Computed values

When Zn4Th(100) surface (I4/mmm, tetragonal) (4.2 Å film) is calculated with r2SCAN+SOC, the surface energy γ is 1.34 J/m².

As measured, NpN (Fm-3m) has a saturation moment per atom of 0.7 μB (NaCl type). We ran HISS on rock salt NpN (remark: doubtful: the cells may be in different spin or electronic states, so their differences needn't come from the stated change) and found that its magnetization M is 1.64 μ_B/atom.

We ran DFT-r2SCAN on a neutral Se monovacancy in Y3SeS2 (P-3m1, trigonal) (24-atom cell) and found that its D(E) averaged from about 0.4 eV below to about 0.4 eV above EF is 0.483 states/eV per atom.

We ran DFT-PBEsol on a (10-10) film of BaSr2Au6 (about 7 Å thick ({11-20} on the underlying hexagonal axes), with Pt for the outermost Au) and found that its average distance from each atom to its closest neighbor is 2.805 angstrom, its height difference Δz between the highest and lowest atoms is 4.452 angstrom and its shortest interatomic distance between a substituted site and the remainder of the film is 2.594 angstrom.

When a neutral Ge monovacancy (site 2 of 2) in YGe2TaO8 (I-4, tetragonal) (24-atom cell) is calculated with DSH, the computed maximum gap around the Fermi energy is 4.025 eV, the computed electronic gap between occupied and empty levels is 4.025 eV, the net spin magnetization integrated over the cell is 4 μB and the largest on-site spin moment is 0.766 μB.

We ran optB88-vdW on Zr substituting for La (next to 4 Al and 4 Mg) in MgLa3Al2 (P-3m1) (1 in 18) and found that its D(E) averaged from about 0.4 eV below to about 0.4 eV above EF is 0.775 states/eV per atom.

We ran DFT-PBEsol on Ru2SrO6(10-11) surface (P6_3/mcm, hexagonal) (4.1 Å film) and found that its average distance from each atom to its closest neighbor is 1.863 angstrom, its film thickness (nucleus to nucleus) is 3.707 angstrom and its minimum distance between any two atoms is 1.735 angstrom.

When a slab model of the (11-20) surface of VTa2C2 (about 9 Å thick (on the ordered crystal's own axes)) is calculated with DFT-HSE06, the workfunction is 3.39 eV.

When a substitutional Nb impurity at the vanadium site in VTe2H (R3m, rhombohedral) (1 in 13) is calculated with rev-vdW-DF2 (remark: doubtful: it includes the strain energy of another functional's geometry), the energy of substitution is -0.80 eV.

We ran DFT-HSE06 on YCaSe2 (P4/mmm, tetragonal) and found that its formation enthalpy is -2.07 eV/atom.

When a neutral Li monovacancy in W2YLiO8 (P2/c, monoclinic) (48-atom cell, from the pure elements) is calculated with DFT-r2SCAN, the defect formation enthalpy ΔHf is 5.93 eV.

We ran DFT (LDA) on the (001) surface of AlNbO4 (P2/c) (12.2 Å film) and found that its E_vac − E_CBM is 4.23 eV.

We ran r2SCAN+SOC on a neutral Ir monovacancy in RhIr3Sr2 (R-3m, rhombohedral) (24-atom cell) and found that its D(E) averaged from about 0.4 eV below to about 0.4 eV above EF is 0.880 states/eV per atom.

We ran DFT-PBEsol on NbTaHf2Ge2(100) surface (Immm, orthorhombic) (5.7 Å film) and found that its surface energy γ is 2.51 J/m².

Experiment gives undoped Y2O3 (Ia-3) a band gap of 5.6 eV (approximate). When a substitutional N impurity at the O site (6-fold site) in A-type Y2O3 (1 in 18) is calculated with BLYP, the computed maximum gap around the Fermi energy is 2.976 eV and the computed electronic gap between occupied and empty levels is 0.233 eV.

When a neutral Se monovacancy in W2SSeTe2 (P3m1, trigonal) (24-atom cell) is calculated with r2SCAN+rVV10, the mean outward displacement of first-shell atoms from the defect site is -0.109 angstrom and the maximum host-atom displacement is 0.132 angstrom.